Computed values

Formula	Space group	System	Functional	Remark	Result
Cd1 Pb3 S1 Se3	Immm, orthorhombic	42% unlike-species pairs, Imm2 ordering	DFT-r2SCAN	-	hole effective mass (harmonic mean over directions) 0.120 m₀; median photon energy of the optical transitions 3.156 eV; energy relative to the ordered Amm2 structure 1.688 meV/atom
Cd1 I6 K2 Sn1	R3, rhombohedral	-	optB88-vdW	-	hole effective mass (harmonic mean over directions) 0.751 m₀
Ca2 Ge1 O6 Sn1	I4/m, tetragonal	-	DFT-r2SCAN	doubtful	hole effective mass (harmonic mean over directions) 1.648 m₀
C7H6P2	P21, monoclinic	-	HSE06+D3	doubtful	hole effective mass (harmonic mean over directions) 3.333 m₀
C20H16Cl4Cu4As4	P-1, triclinic	-	HLE17	doubtful	hole effective mass (harmonic mean over directions) 5.233 m₀
delafossite InAgO2	-	strained +1.12% in shear between [1-100] and [11-20]	DFT-r2SCAN	doubtful	hole effective mass (harmonic mean over directions) 1.049 m₀
Al1 In1 S2	Pnma, orthorhombic	-	rev-vdW-DF2	-	hole effective mass (harmonic mean over directions) 0.514 m₀; energy per atom referenced to the I4/mcm structure 93.60 meV/atom
O8 Rb2 Se2 Sn1	R-3m, rhombohedral	-	DFT-r2SCAN	-	hole effective mass (harmonic mean over directions) 2.353 m₀; Voigt–Reuss–Hill shear modulus 21.14 GPa; aggregate Young's modulus Y (VRH) 54.60 GPa; elastic stiffness coefficient c11 72.13 GPa; elastic stiffness coefficient c12 32.62 GPa
F2 Ge1 O6 P2	P-3, trigonal	lattice fixed to that of TiP2O6F2	rev-vdW-DF2	doubtful	hole effective mass (harmonic mean over directions) 3.059 m₀
N	Immm, orthorhombic	at 6 GPa	r²SCAN+D3(BJ)	doubtful	hole effective mass (harmonic mean over directions) 2.979 m₀
Ba3 In2 O6	I4/mmm, tetragonal	+1.5% strain applied along the [100] axis	DFT-PBEsol	-	hole effective mass (harmonic mean over directions) 0.955 m₀; elastic strain energy 0.682 meV/atom; uniaxial stress (tension positive) 0.925 GPa
Cl6 Pt1 Sr1	R-3m, rhombohedral	lattice fixed to that of SrPtBr6	rVV10	doubtful	hole effective mass (harmonic mean over directions) 4.262 m₀
Br5 Cu1 K4	R3m, rhombohedral	-	DFT (LDA)	doubtful: it relaxed to a cell whose proportions differ from the given one's by over 8%	hole effective mass (harmonic mean over directions) 1.343 m₀
In1 K2 O4 Sc1	P-6m2, hexagonal	biaxial ε∥ = +2%, (0001) plane	DFT-r2SCAN	doubtful	hole effective mass (harmonic mean over directions) 5.004 m₀
Cu1 Ga2 P1 S2	I-4m2, tetragonal	+1.5% strain applied along the [001] axis	DFT (LDA)	-	hole effective mass (harmonic mean over directions) 0.233 m₀; elastic strain energy 1.099 meV/atom; uniaxial stress (tension positive) 1.255 GPa
HgTlN3O6	R3	-	DFT-r2SCAN	-	hole effective mass (harmonic mean over directions) 1.464 m₀